compound  space group  case  method  remark  total magnetic moment per cell [μB]  maximum local spin moment [μB]
wurtzite-stannite MgCu2SiS4  -  magnesium-site molybdenum, 1 in 4  LDA+U  -  2.002  1.336
GaAl7P4As4  P1  neutral phosphorus monovacancy (site 1 of 4), 32-atom cell  DFT (PBEsol)  doubtful  0.333  0.032
chalcopyrite CuGaSe2  -  copper-site titanium, 1 in 8  DFT (r2SCAN)  doubtful: the moment doesn't fit the electron count, so bands are partly filled on this k-mesh  2.333  1.506
breyite (CaSiO3)  P-1  In substituting for Ca (site 3 of 3), 1 in 6  hybrid DFT (HSE06)  -  1  0.239
InGa3N2As2  P3m1  neutral arsenic monovacancy (next to 3 Ga and 1 In), 32-atom cell  DFT (r2SCAN)  doubtful  0.222  0.023
zinc-blende AlAs  -  aluminum-site nickel, 1 in 16  DFT (r2SCAN)  -  3  1.336
K4Cu2AsSb  Amm2  neutral potassium monovacancy (site 2 of 2), 32-atom cell  DFT (r2SCAN)  doubtful  0.457  0.031
Ga4P3Sb  I-42m  neutral phosphorus monovacancy (site 1 of 2), 32-atom cell  DFT (PBEsol)  doubtful  0.329  0.035
LiNbO3-type ZnGeO3  R3c  germanium-site silver, 1 in 8  DFT (PBEsol)  -  1  0.348
K2PtC6N6  P-31m  B substituting for C, 1 in 18  WC  -  1  0.723
chalcopyrite MgSiAs2  -  magnesium-site hafnium, 1 in 10  DFT-LDA  doubtful: the moment doesn't fit the electron count, so bands are partly filled on this k-mesh  1.639  0.573
InGa6P7 (indium gallium phosphide)  P1  neutral gallium monovacancy (site 2 of 3), 28-atom cell  PBEsol+D3  doubtful  0.372  0.140